Calculated properties

## MgGa2GeN4 (space group I-4), neutral Ge vacancy, calculated in a cell of 40 atoms
HSE06@PBE results
remark: doubtful
computed largest energy gap near the Fermi level: 1.445 eV

## WTe2 (space group R3m), sheet, 1 layer
DFT (LDA) results
electron affinity χ: 3.8 eV

## PdAgCuIn (space group P3m1), (11-20) surface plane, film thickness 4.6 Å
PW91 results
remark: doubtful
density of states N(E) averaged over approximately EF ± 0.2 eV: 0.602 states/eV per atom

## B-Ta2O5 (space group C2/c), (001) surface plane, film thickness 13.4 Å
optB86b-vdW results
VBM depth below vacuum: 8.6 eV

## ScTaGa2As2 (space group F222), (110) surface, 8.8 Å film
DFT-PBEsol results
computed band gap: 0.0 eV

## Sr2CaAsBr3 (space group P4/mmm)
PET-OMat-S (machine-learned potential) results
enthalpy of formation: -1.9 eV/atom

## WVS3Se (space group P3m1), Sb substituting for V, 1 in 4
r2SCAN+rVV10 results
remark: doubtful: it includes the strain energy of another functional's geometry
ΔE_sub: 5.0 eV

## ScCl3 (space group R-3), atomically thin sheet, N = 3 layers
r2SCAN+D3(BJ) results
electron affinity χ: 4.2 eV

## TiTaNbMo3 (space group Cmm2), (010) surface plane, film thickness 6.8 Å
DFT-PBE results
remark: doubtful: it includes the strain energy of another functional's geometry
surface energy: 2.5 J m⁻²

## Hf2ZrS6 (space group R-3), atomically thin sheet, N = 2 layers
HSE06@PBE results
electron affinity χ: 4.8 eV

## Be5O4S (space group R3m), neutral Be vacancy (site 1 of 5), 40 atoms per supercell, pure elements as reference
DFT-PBEsol results
ΔEf: 3.7 eV

## Pb3Sn2S2Se3 (space group R-3m), (11-20) surface plane, film thickness 4.3 Å
DFT-PBE results
electron affinity χ: 3.3 eV

## ordered InP0.5Sb0.5 (space group R3m)
PET-OMAD-S (machine-learned potential) results
atomic volume: 30 A^3/atom

## VPt2Se6 (space group C2/m), atomically thin sheet, 1-layer-thick film
PBE+D3(BJ) results
magnetic moment: 0.1 Bohr magnetons per atom

## FePtNi2 (space group Cmmm), Pd substituting for Ni, 25% Pd substitution
DFT-PBE results
density of states N(E) averaged over approximately EF ± 0.4 eV: 0.987 states/eV per atom
spin polarization ratio near the Fermi energy: -55.02 %
net spin magnetization integrated over the cell: 8.795 μB
maximum atom-resolved spin moment: 2.943 μB

## NaLiPtH4 (space group I-4m2)
SevenNet-0 (machine-learned potential) results
remark: doubtful: it relaxed to a cell whose proportions differ from the given one's by over 8%
maximum zone-centre vibrational frequency of the computational cell: 2265 1/cm
enthalpy of mixing ΔH_mix from the I4/mmm end members Na2PtH4 and Li2PtH4: 7.517 meV atom⁻¹

## TiCu2 (space group Cmcm), (001) surface, 8.7 Å film
DFT (LDA) results
workfunction: 4.8 eV

## Ti3Ni3CdSi2 (space group Amm2)
DFT-PBEsol results
mean interatomic distance between silicon and its 12 nearest neighbouring atoms: 2.693 Å

## Hg2ZnSTe2 (space group Imm2), (010) surface plane, film thickness 8.8 Å
SevenNet-0 (machine-learned potential) results
surface energy: 0.1 J m⁻²

## ordered PbS0.4Se0.6 (space group C2/m), (110) surface plane, film thickness 16.4 Å
DFT (LDA) results
remark: doubtful: it includes the strain energy of another functional's geometry
surface energy: 0.6 J m⁻²

## CoNiSi2, (010) thin film, thickness ≈ 12 Å, indices referred to the ordered cell, Ir substituted for the outermost Co
PW91 results
density of states N(E) averaged over approximately EF ± 0.2 eV: 0.419 states/eV per atom

## NaSnN (space group P63mc)
MACE-MPA-0+D3(BJ) (machine-learned potential) results
enthalpy of formation: -0.2 eV/atom

## Fe6Sn3SiGe2 (space group P3m1)
PET-OMat-S (machine-learned potential) results
enthalpy of formation: 0.0 eV/atom

## Al2GaAs3 (space group I-4m2), (100) surface plane, film thickness 8.0 Å
PET-MAD-S 1.6 (machine-learned potential) results
surface energy: 0.8 J m⁻²